Formula & Symmetry & System & Method & Density of states within about 0.2 eV of the Fermi level [states/eV per atom] \\
\hline
rhombohedral GaInTe$_2$(11-20) surface & R-3m & 8.3 Å thick film & LDA & 0.355 \\
trigonal Si$_2$CGe(11-20) surface & P3m1 & 5.2 Å thick film & PBEsol & 0.440 \\
orthorhombic PtIrGe$_2$ & Pmn2$_1$ & - & PBE & 0.142 \\
Pt3TeSSe4 & Cm & (010) face, 7.6 Å thick film & r²SCAN & 0.476 \\